DFT results

Compound, System, Functional, Remark, Result
surface-fluorinated (-111)-oriented monoclinic HfO2 (fluorine areal density 18.3 nm⁻²), "C atom (bonded to 3 H and Si; one of 3 alike) of intact adsorbed SiHMe3, areal coverage of 0.76 per square nanometer", r²SCAN ΔSCF on r²SCAN+rVV10 geometries, "its lab check passed, but had no case like this; the surface is metastable, as it has a lower form; a bond of the surface opens", "C 1s binding energy (referenced to the vacuum level of the adsorbate-free surface, calibrated to one measured line) 289.81 eV"
W(110) with half a monolayer of O adsorbed at three-fold hollows in a (2×1) pattern, "C atom (in C6H18HfN3; bonded to 3 H and N; one of 6 alike) of the adsorbed product of the step Hf(NMe2)4 → Hf(NMe2)3* + NMe2*, areal coverage of 0.88 per square nanometer", PBEsol ΔSCF on r²SCAN+rVV10 geometries, "its lab check passed, but had no case like this; the product may have lower forms", "C 1s binding energy (referenced to the Fermi level, calibrated to one measured line) 285.26 eV"
α-cristobalite SiO2(101) with 2.4 OSiMe3 and 2.4 OH per nm², "C atom (in C2H2; bonded to H and C, and to C of the surface) of reacted C2H2 (turned into C3H5 (with CH3 from the slab, on Si)), coverage 0.61 per nm²", HSE06 ΔSCF on r²SCAN+rVV10 geometries, "its lab check passed, but had no case like this; one of several forms of this termination; other products may be lower", "C 1s binding energy (referenced to the vacuum level of the adsorbate-free surface, calibrated to one measured line) 289.31 eV"
clean GaAs(110) surface, "C atom (in C6H18N3Ti; bonded to 3 H and N; one of 6 alike) of the adsorbed product of the step Ti(NMe2)4 → Ti(NMe2)3* + NMe2*, areal coverage of 0.74 per square nanometer", r²SCAN ΔSCF on r²SCAN+rVV10 geometries, "its lab check passed, but had no case like this; the product may have lower forms", "C 1s binding energy (referenced to the vacuum level of the adsorbate-free surface, calibrated to one measured line) 290.83 eV"
surface-hydroxylated anatase TiO2(001) (4.7 OH_t/nm²), "C atom (bonded to H, 2 C and Hf; one of 5 alike) of intact adsorbed HfCp(NMe2)3, areal coverage of 0.78 per square nanometer", PBEsol ΔSCF on r²SCAN+rVV10 geometries, "its lab check passed, but had no case like this; the real surface's full reconstruction is left out; at best metastable, as a reacted form is lower", "C 1s binding energy (referenced to the vacuum level of the adsorbate-free surface, calibrated to one measured line) 290.22 eV"
amorphous Ta2O5 with a surface OH density of 4.7 nm⁻², "C atom (in C8H20N2OTa; bonded to 3 H and C; C-C 1.52 Å) of the adsorbed product of the step O-Ta(NtBu)(NEt2)2* + H2O → O-Ta(NtBu)(NEt2)(OH)* + HNEt2 (earlier: Ta(NtBu)(NEt2)3 binds at O-H and loses NEt2 as HNEt2), areal coverage of 0.79 per square nanometer", r²SCAN ΔSCF on r²SCAN+rVV10 geometries, "its lab check passed, but had no case like this; one small patch, and a learned potential made the glass; the surface is metastable, as it has a lower form; the product may have lower forms", "C 1s binding energy (referenced to the vacuum level of the adsorbate-free surface, calibrated to one measured line) 289.72 eV"
bare (111)-oriented iridium surface, "C atom (in C10H9Co2O4; bonded to O and Co; one of 2 alike) of reacted dicobalt hexacarbonyl tert-butylacetylene (split into C10H9Co2O4 (on Ir), 2 × CO (on Ir) and H (on Ir)), areal coverage of 0.63 per square nanometer", PBEsol ΔSCF on r²SCAN+rVV10 geometries, "its lab check passed, but had no case like this; other products may be lower", "C 1s binding energy (referenced to the Fermi level, calibrated to one measured line) 285.80 eV"
bare Co(0001), "C atom (bonded to H and 2 C, and to 2 Co of the surface) of intact adsorbed MgCp2, coverage 1.19 per nm²", r²SCAN ΔSCF on r²SCAN+rVV10 geometries, "its lab check passed, but had no case like this; partly dissociated, with a bond stretched by over 18%; at best metastable, as a reacted form is lower", "C 1s binding energy (referenced to the Fermi level, calibrated to one measured line) 284.63 eV"